DFT results

Q: What does optB88-vdW//rev-vdW-DF2 give for the reaction CH2CH* → CH2* + CH* on Mo(111) (remark: the same calculation in rev-vdW-DF2 missed its lab check)?
A: The forward barrier Ea,fwd, referenced to the adsorbed reactant is 0.74 eV.

Task: estimate the LAK on r2SCAN geometries result for an O atom (bonded to 2 In and 1 Ga; 2.69 Å from the defect) at an O vacancy holding one H (charge -1; as H on metal; the missing O was bonded to 3 In and 1 Zn; nearest metals In at 1.7 Å, Zn at 2.0 Å, In at 2.5 Å, In at 2.7 Å and In at 2.8 Å) in amorphous InGaZnO4 of low density (5.53 g/cm³) (remark: such values missed their lab check; a learned potential made the glass; it may ionize in a larger cell; metals trap two of the electrons, and in HSE06 such forms are almost never as stable as charge +1).
Answer: ¹⁷O quadrupolar coupling constant C_Q 4.72 MHz

Q: What does ωB97M-V/SMD//B3LYP-D4 with 12 explicit outer waters plus a DLPNO-CCSD(T) correction found without them give for the aqueous acid–base equilibrium [NbO(C3H2O4)(OH)(H2O)2] ⇌ H⁺ + [NbO(C3H2O4)(OH)2(H2O)]⁻ (ligand, in any protonation state: malonate) (remark: the same calculation in ωB97M-V/SMD missed its lab check; the method's mean absolute error on like measurements is 1.9 log units)?
A: The pK_a at 25 °C is 1.8.

Task: estimate the HSE06-D3//r2SCAN+rVV10 result for SiCl4 adsorbed on fluorinated anatase TiO2(001), with 4.7 terminal F per nm² (associative (non-dissociative) adsorption at 0.78 nm⁻²) (remark: not checked against measurements; the real surface's reconstruction is left out).
Answer: ΔE_ads (negative means binding) -1.10 eV